bare copper(111) versus amorphous SiO2, OH coverage 4.1 nm⁻², initial uptake of isopropoxodimethylaluminium after the inhibitor bis(dimethylamino)dimethylsilane (100 Pa; a layer with a one-molecule gap in each cell wherever it stays), precursor at 10 Pa / transition-state theory on optB88-vdW//r2SCAN+rVV10 (no better than guessing on published processes) (remark: r2SCAN+rVV10 missed its lab check on sticking probabilities; first steps on ideal surfaces, not a film's selectivity; one patch of a glass that a learned potential made; the reference surface relaxed to a lower form; the slab has a lower form; this approach missed its lab check on selectivity; uptake on Cu(111) may be too high; uptake on SiO2 may be too high) / log10 of the uptake rate on Cu(111) over that on SiO2 (150 °C) -0.1 / log10 of the uptake rate on Cu(111) over that on SiO2 (250 °C) -0.5